DFT results

When orthorhombic Pb₄CdS₅ in Immm is calculated with r2SCAN, the orientationally averaged effective hole mass (harmonic average) is 0.320 m₀. When FrCsTeCl6 in F-43m is calculated with PBEsol, the orientationally averaged effective hole mass (harmonic average) is 2.133 m₀, the shear modulus (VRH average) is 6.08 GPa, the Hill-averaged Young's modulus is 15.41 GPa, the ω_max(Γ) of the simulation cell is 278.4 1/cm, the E_mix (ref. Fr₂TeCl₆ and Cs₂TeCl₆, both Fm-3m) is 0.331 meV per atom and the Poisson's ratio from the Hill-averaged bulk and shear moduli is 0.268. When cubic SnC₇ in P-43m is calculated with vdW-DF-cx, the orientationally averaged effective hole mass (harmonic average) is 0.372 m₀, the shear modulus (VRH average) is 191.9 GPa, the Hill-averaged Young's modulus is 465.7 GPa, the ω_max(Γ) of the simulation cell is 1154 1/cm, the mixing energy relative to Sn and C in the Fd-3m structure is 1303 meV per atom and the Poisson's ratio from the Hill-averaged bulk and shear moduli is 0.213. When Co8P8Te5Se3 in P1 is calculated with HSEsol, the orientationally averaged effective hole mass (harmonic average) is 0.373 m₀ and the E_mix (ref. CoPSe and CoPTe, both Pbca) is 21.59 meV per atom. When monoclinic InAl₄P₂As₃ in Cm is calculated with PBEsol, the orientationally averaged effective hole mass (harmonic average) is 0.262 m₀. When Tl2HfSe3 in P21/m is calculated with r2SCAN, the orientationally averaged effective hole mass (harmonic average) is 0.306 m₀. When orthorhombic LiSc₂NbN₄ in Fmm2 is calculated with HSE06, the orientationally averaged effective hole mass (harmonic average) is 0.846 m₀. We ran PBEsol on monoclinic ZnCd₅S₅Se in P2 and found that its orientationally averaged effective hole mass (harmonic average) is 0.297 m₀, its shear modulus (VRH average) is 19.06 GPa, its Hill-averaged Young's modulus is 51.87 GPa, its ω_max(Γ) of the simulation cell is 295.9 1/cm, its E_mix (ref. Zn₆S₅Se and Cd₆S₅Se, both C222) is 4.752 meV per atom and its Poisson's ratio from the Hill-averaged bulk and shear moduli is 0.361. We ran PBEsol on RbIrTe2 in R-3m (remark: doubtful) and found that its orientationally averaged effective hole mass (harmonic average) is 0.986 m₀. When rhombohedral Mg₂Cd₃S₄Te in R3m is calculated with r2SCAN+rVV10, the orientationally averaged effective hole mass (harmonic average) is 0.477 m₀. We ran r2SCAN on Cd2HgS2Te in Imm2 (remark: doubtful) and found that its orientationally averaged effective hole mass (harmonic average) is 0.175 m₀. When monoclinic Fr₃Y₂LuS₆ in C2/m is calculated with HISS, the orientationally averaged effective hole mass (harmonic average) is 0.678 m₀, the shear modulus (VRH average) is 28.69 GPa, the Hill-averaged Young's modulus is 71.56 GPa, the ω_max(Γ) of the simulation cell is 280.3 1/cm, the E_mix (ref. FrLuS₂ and FrYS₂, both R-3m) is 0.618 meV per atom and the Poisson's ratio from the Hill-averaged bulk and shear moduli is 0.247.